We ran transition-state theory on rev-vdW-DF2//r²SCAN+rVV10 on the reaction aniline → NHPh* + H* (by N-H scission, opening one of the surface's Si-O bonds) on amorphous SiO2 surface with an OH density of 4.1 nm⁻² (A = 1.45 nm², P = 10 Pa) (remark: this method missed its lab check on sticking probabilities; one patch of a glass that a learned potential made; the product can fall back, so it assumes a further step that takes 1 s; the slab has a lower form; with estimated vibrations) and found that its log10 of the site-normalised net rate (s⁻¹) at 150 °C, parallel reactions not considered is -11.1, its log10 of the site-normalised net rate (s⁻¹) at 250 °C, parallel reactions not considered is -11.5, its log10 of the site-normalised net rate (s⁻¹) at 350 °C, parallel reactions not considered is -12.0 and its log10 of the site-normalised net rate (s⁻¹) at 450 °C, parallel reactions not considered is -12.4.